DFT results

We ran DFT (r2SCAN) on a neutral N interstitial in MgHfPtZn in F-43m (32-atom cell, from the pure elements) and found that its defect formation energy is -0.62 eV. When neutral antisite Zn on the Cu sublattice (ZnCu) in RuCuZn2 in C2/m, no. 12 (36-atom cell, from the pure elements) is calculated with DFT (r2SCAN), the defect formation energy is 0.08 eV. We ran r2SCAN+rVV10 on a neutral N vacancy defect (VN) in Cr2RhN in P-6m2, no. 187 (36-atom cell, from the pure elements) and found that its defect formation energy is 3.09 eV. We ran DFT (LDA) on a neutral O vacancy defect (VO) (next to 1 Pb and 2 Ti) in TiPbO4 in I4_1md, no. 109 (24-atom cell, from the pure elements) (remark: doubtful: it includes the strain energy of another functional's geometry) and found that its defect formation energy is 1.92 eV. When neutral antisite Cu on the Al sublattice (CuAl) (next to 8 Cu and 4 Ni) in NiCu5Al2 in P4/mmm, no. 123 (32-atom cell, from the pure elements) is calculated with hybrid DFT (HSE06) (remark: doubtful: it includes the strain energy of another functional's geometry), the defect formation energy is 1.30 eV. We ran PBEsol+D3 on neutral antisite In on the Ga sublattice (InGa) (site 2 of 3) in In3Ga3Se5Te in P3m1, no. 156 (48-atom cell, from the pure elements) (remark: doubtful: it includes the strain energy of another functional's geometry) and found that its defect formation energy is 0.05 eV. We ran PET-MAD-S 1.6 (machine-learned potential) on neutral antisite Pd on the Nb sublattice (PdNb) in Nb4Pd5 in I4/mmm, no. 139 (27-atom cell, Pd-rich) and found that its defect formation energy is -1.13 eV. When a neutral Se vacancy defect (VSe) (site 3 of 3) in Ga2Se3 in C2/m, no. 12 (30-atom cell, Ga-rich) is calculated with DFT (LDA) (remark: doubtful: it includes the strain energy of another functional's geometry), the defect formation energy is 0.58 eV. When a neutral Cu vacancy defect (VCu) (site 3 of 6) in Ag2Cu3In in P3m1, no. 156 (48-atom cell, from the pure elements) is calculated with DFT (r2SCAN), the defect formation energy is 0.46 eV. We ran BEEF-vdW on neutral antisite Ga on the Al sublattice (GaAl) in Ga3AlNP3 in P3m1, no. 156 (32-atom cell, from the pure elements) (remark: doubtful: it includes the strain energy of another functional's geometry) and found that its defect formation energy is 0.46 eV. We ran MACE-MPA-0 (machine-learned potential) on a neutral N-on-Al antisite (site 2 of 3) in Al6N5P in P31m (36-atom cell, from the pure elements) and found that its defect formation energy is 8.35 eV. We ran hybrid DFT (HSE06) on a neutral Fe vacancy defect (VFe) in FeCoHfSi2 in I-4m2, no. 119 (25-atom cell, from the pure elements) (remark: doubtful: it includes the strain energy of another functional's geometry) and found that its defect formation energy is 0.21 eV.